Computed values

NiPS (P213); r2SCAN meta-GGA; colour CIELAB (L*) 71; colour CIELAB (a*) -1; colour CIELAB (b*) -5; colour CIELAB (C*) 5
InNi₂₁B₂₀ (#221); r2SCAN meta-GGA; colour CIELAB (L*) 72; colour CIELAB (a*) 4; colour CIELAB (b*) 2; colour CIELAB (C*) 4
V₃RbF₉ (#191); r2SCAN+U; colour CIELAB (L*) 20; colour CIELAB (a*) -1; colour CIELAB (b*) -5; colour CIELAB (C*) 5
Mn₂La₃N₆ (#139); r2SCAN meta-GGA; colour CIELAB (L*) 64; colour CIELAB (a*) -1; colour CIELAB (b*) 0.00; colour CIELAB (C*) 1
PtRh₆ (#12); r2SCAN meta-GGA; colour CIELAB (L*) 92; colour CIELAB (a*) 0.00; colour CIELAB (b*) 3; colour CIELAB (C*) 3
PdSbSe₄ (#12); r2SCAN+rVV10; colour CIELAB (L*) 75; colour CIELAB (a*) -4; colour CIELAB (b*) 2; colour CIELAB (C*) 5
RhCoV₂ (#123); r2SCAN meta-GGA; colour CIELAB (L*) 84; colour CIELAB (a*) 1; colour CIELAB (b*) 0.00; colour CIELAB (C*) 1
Sr2Au6InAl (C2/m); r2SCAN meta-GGA; colour CIELAB (L*) 84; colour CIELAB (a*) 1; colour CIELAB (b*) 0.00; colour CIELAB (C*) 1
IrCo₂Fe (#123); r2SCAN meta-GGA; colour CIELAB (L*) 84; colour CIELAB (a*) 0.00; colour CIELAB (b*) 3; colour CIELAB (C*) 3
Ni₆Si₂P (#189); r2SCAN meta-GGA; colour CIELAB (L*) 80; colour CIELAB (a*) 1; colour CIELAB (b*) 5; colour CIELAB (C*) 5
PtMg₄Si₂ (#166); r2SCAN meta-GGA; colour CIELAB (L*) 69; colour CIELAB (a*) -2; colour CIELAB (b*) -6; colour CIELAB (C*) 7
SnGa₃Zn₃ (#194); r2SCAN meta-GGA; colour CIELAB (L*) 94; colour CIELAB (a*) 1; colour CIELAB (b*) 0.00; colour CIELAB (C*) 1